DFT results

r2SCAN run on L12 Fe₃Pt (Pm3̄m, No. 221), +1.5% axial strain in the [110] direction finished: density = 11.60 g/cm³, mean distance to the nearest neighbour = 2.602 Å, shortest distance from Pt to its first shell of neighbours = 2.602 Å, longest distance from Pt to its first shell of neighbours = 2.763 Å, mean transverse strain = -1.062 %
r2SCAN run on tetragonal MgRh₄Al₃ (I4/mmm, No. 139) finished: density of states within about 0.4 eV of the Fermi level = 0.183 states/eV per atom, energy relative to the P4/mmm order = 3.295 meV/atom
SevenNet-l3i5 (machine-learned potential) run on hexagonal Sc₃Ir₂Ag₃ (P6̄2m, No. 189) finished: bulk modulus = 112 GPa
r2SCAN run on monoclinic CsAsH (C2/m, No. 12) finished: bulk modulus = 11 GPa